- Ba2HfZrO6 (space group P4/mmm): SevenNet-0 (machine-learned potential) C44 85.67 GPa
- Ba2O6PbTi (space group #99): PBEsol+U average electron effective mass 0.43 m₀
- AgBr6InK2 (space group #225): DFT (PBEsol) ρ 4.086 g/cm³, ⟨dNN⟩ 2.914 Å, a-axis length 10.82 Å, avg. NN distance at the K site (12 neighbors) 3.827 Å
- InNd2Ni2 (space group #127): DFT (PBE) cell volume per atom 21.7 A^3/atom
- Cu2FeO3 (space group Pc): PBE+U a-axis length 5.516 Å, lattice parameter b 5.546 Å, cell parameter along the c axis 9.811 Å, angle β between the conventional lattice vectors a and c 119.7 °
- Rb2Sn2O5 (space group P4/mmm): SevenNet-l3i5 (machine-learned potential) C44 31.77 GPa, Hill-averaged Poisson ratio 0.289
- AsSSe2Tl3 (space group #8), P = 8 GPa: PET-OMat-S (machine-learned potential) cell volume per atom 24.0 A^3/atom
- Cd5Sn (space group #155): DFT (PBE) cell volume per atom 24.2 A^3/atom
- Cd2MgSeTe2 (space group #156), -2.4% [1-100] uniaxial strain, lateral dimensions fixed: GLLB-SC theoretical Eg 1.89 eV
- Cu2GaInO4 (space group #164): DFT (PBEsol) Voigt–Reuss–Hill shear modulus 43.63 GPa, E_Hill 119.0 GPa, C11 188.3 GPa, C12 86.35 GPa, C13 110.8 GPa
- As2In3P (space group #44): DFT (PBEsol) wavenumber of the lowest-lying optical phonon at the Brillouin zone centre (negative if imaginary) 48.55 cm-1
- InO6ScZn3 (space group #160), uniaxially strained by +3% along [11-20]: DFT (PBEsol) energy relative to the unstrained structure 4.245 meV per atom, uniaxial stress σ (positive in tension) 3.708 GPa
- CaPb2Sb2 (space group I4/mmm), at 4 GPa: DFT (PBE) DOS within ~0.2 eV of EF 0.440 states/eV per atom
- BaGa2H2 (space group #164): PET-OMat-S (machine-learned potential) heat of formation -0.43 eV atom⁻¹
- Hg2PBr (space group P3m1): DFT (PBEsol) DOS within ~0.2 eV of EF 0.286 states/eV per atom, mean magnitude of the group velocity on the Fermi surface 6.204 10⁵ m/s
- AcCl3 (space group #176): r²SCAN+D4 (remark: without LO-TO splitting) maximum zone-center phonon frequency (no LO-TO splitting) 247 cm-1
- GaSSeTl (space group #156), (0001) biaxial strain, ε = +0.75%: PBE+D3(BJ) εzz (z normal to the (0001) plane) -0.527 %
- BaSrZr2O6 (space group P4/mmm), +2.4% uniaxial strain along [001], other dimensions held: DFT (PBEsol) energy relative to the unstrained structure 7.580 meV per atom, uniaxial stress σ (positive in tension) 7.026 GPa
- HfSe4Zr, atomically thin sheet, uniaxial strain of -3% parallel to the shortest primitive vector: DFT (PBE) E_vac − E_CBM 5.21 eV
- Mo2N3Ti (space group #164), P = 1.5 GPa: DFT (PBEsol) a-axis length 2.950 Å, cell parameter along the c axis 7.656 Å, ρ 8.107 g/cm³, ⟨dNN⟩ 2.107 Å
- CoMnNi6 (space group #123): DFT (PBEsol) a-axis length 3.484 Å, cell parameter along the c axis 7.007 Å, ρ 9.097 g/cm³, ⟨dNN⟩ 2.448 Å
- CHf2Mo2N3 (space group #187): DFT (PBEsol) a-axis length 2.973 Å, cell parameter along the c axis 11.36 Å, ρ 11.51 g/cm³, ⟨dNN⟩ 2.221 Å
- NbO4V (space group #119): DFT (PBEsol) DOS within ~0.2 eV of EF 0.579 states/eV per atom, DOS spin polarization near EF 89.67 %, maximum local spin moment 1.330 μ_B, energy difference ΔE with respect to the P21/c phase 41.50 meV per atom
- Se3Y2 (space group #62), (001) biaxial strain, ε = +2%: rev-vdW-DF2 average electron effective mass 0.44 m₀